Calculated properties

| compound | space group | case | functional | remark | result |
|---|---|---|---|---|---|
| Mg₂Al | C2/c | - | DFT (LDA) | - | electronic density of states near the Fermi level (within about 0.2 eV) 0.430 states/eV per atom |
| SnTiPt₂Se₈ | P2/m | - | DFT-r2SCAN | doubtful: the gap is so narrow that the bands may be crossed or inverted | calculated minimum direct energy gap 0.476 eV |
| Mg₂ZnAl | P6₃/mmc | - | DFT-HSE06 | doubtful: it includes the strain energy of another functional's geometry | E_f 0.04 eV/atom |
| carbon dioxide (CO₂) | P4₂/mnm | at 1.5 GPa | PBEsol+D3 | doubtful | reciprocal of the direction-averaged inverse hole effective mass 2.538 mₑ |
| C12H12N2Te2 | P-1 | +3% uniaxial strain along [001], other dimensions held | PET-OMAD-S+D3(BJ) (machine-learned potential) | - | total energy per atom referenced to zero strain 0.583 meV atom⁻¹; applied uniaxial stress (σ > 0 for tension) 0.566 GPa |
| Sc5FeAg4 | P4/mmm | - | r2SCAN-L | doubtful: it includes the strain energy of another functional's geometry | E_f -0.17 eV/atom |
| YNi₂Ga₂ | Fddd | - | DFT-r2SCAN | - | density 6.926 g/cm³; mean nearest-neighbor separation 2.454 Å; lattice parameter a 5.159 Å; unit cell dimension b 10.07 Å; lattice parameter c 12.77 Å; mean bond length between the Ga site and its 4 nearest neighbours 2.349 Å |
| La3FeGaS7 | P63 | spins ferromagnetic | DFT-HSE06 | doubtful: it includes the strain energy of another functional's geometry | E_f -1.73 eV/atom |